Simulation summary

formula	space group	case	functional	remark	strain normal to the (0001) plane [%]
MoWS2Se2	P-6m2	-0.75% biaxial strain in the (0001) plane	PBE+D3(BJ)	-	0.274
hexagonal V2InC	P6_3/mmc, No. 194	-1.5% biaxial strain in the (0001) plane	r2SCAN	-	1.012
beta-Si3N4	-	+1.5% biaxial strain in the (0001) plane	PBE	-	-0.547
wurtzite SiGe	P63mc	+4.5% biaxial strain in the (0001) plane	r2SCAN	doubtful	-1.050
trigonal CoPtCu	P3m1, No. 156	+3% biaxial strain in the (0001) plane	PBE	-	-2.121
trigonal ZrMoCN	P-3m1, No. 164	-1.5% biaxial strain in the (0001) plane	PBEsol	-	1.190
rhombohedral TiHf3C3N	R3m, No. 160	+2% biaxial strain in the (0001) plane	PBE	-	-0.965
trigonal InGa3Se3S	P3m1, No. 156	-1% biaxial strain in the (0001) plane	PBE+D3(BJ)	-	0.644
rhombohedral Au4InAg	R3, No. 146	+2% biaxial strain in the (0001) plane	PBEsol	-	-2.393
hexagonal NbMoSe4	P-6m2, No. 187	-2.4% biaxial strain in the (0001) plane	rev-vdW-DF2	-	1.028
rhombohedral PbCdTe2	R-3m, No. 166	-0.5% biaxial strain in the (0001) plane	PBE	-	0.521
trigonal MgZn2O3	P3m1, No. 156	+2.4% biaxial strain in the (0001) plane	PBEsol	-	-2.905
Bi2SbSe3	P3m1	-1% biaxial strain in the (0001) plane	PBE+D3(BJ)	-	1.195
GaInSb2	P3m1	-2% biaxial strain in the (0001) plane	LDA	-	1.006
hexagonal Ta3AlC2	P6_3/mmc, No. 194	+1% biaxial strain in the (0001) plane	PBEsol	-	-0.694
hexagonal ZrWC2	P-6m2, No. 187	+2% biaxial strain in the (0001) plane	PBEsol	-	-0.683
TaNbN2	P-6m2	-3.6% biaxial strain in the (0001) plane	PBEsol	-	1.482
PdCo3GeSi3	R3	+2% biaxial strain in the (0001) plane	PBE	-	-1.474
trigonal WMoTa2S8	P3m1, No. 156	-1.5% biaxial strain in the (0001) plane	PBE+D3(BJ)	-	0.336
rhombohedral ordered In0.4Ga0.6N	R3m, No. 160	-1.2% biaxial strain in the (0001) plane	PBEsol	-	0.631
rhombohedral ordered Cd0.5Mg0.5S	R3m, No. 160	+0.5% biaxial strain in the (0001) plane	PBE	-	-0.398
trigonal In2GaP3	P3m1, No. 156	+1% biaxial strain in the (0001) plane	PBE	-	-0.536
HfZr2Ti2N5	R3m	-0.75% biaxial strain in the (0001) plane	PBEsol	-	0.591
trigonal Ru3PtRh2	P3m1, No. 156	-2% biaxial strain in the (0001) plane	LDA	-	1.466
GaAlAsSb	P3m1	-1% biaxial strain in the (0001) plane	PBEsol	-	0.463
HgAs2O6	P-31m	+2.25% biaxial strain in the (0001) plane	PBEsol	-	-2.163
rhombohedral Fe3Co3Si2	R3m, No. 160	+1% biaxial strain in the (0001) plane	LDA	-	-0.625
Ge2Ga2Te5	P-3m1	+1.6% biaxial strain in the (0001) plane	rev-vdW-DF2	-	-1.966
trigonal In3GaTe2Se2	P3m1, No. 156	-1.2% biaxial strain in the (0001) plane	PBE+D3(BJ)	-	0.817
hexagonal TaMoSe2Te2	P-6m2, No. 187	+2.4% biaxial strain in the (0001) plane	rev-vdW-DF2	-	-1.446
rhombohedral Hf2NbCr2N5	R3m, No. 160	-3% biaxial strain in the (0001) plane	LDA	-	3.067
rhombohedral AlBAsSb	R3m, No. 160	+0.75% biaxial strain in the (0001) plane	r2SCAN	-	-0.337